First-principles data

Task: estimate the r2SCAN result for PdAu4Zn (space group C2/m, monoclinic).
Answer: interband ε2 at 0.5 eV 36, interband ε2 at 0.75 eV 21, interband ε2 at 1 eV 21, interband ε2 at 1.25 eV 19, interband ε2 at 1.5 eV 16 and interband ε2 at 2 eV 11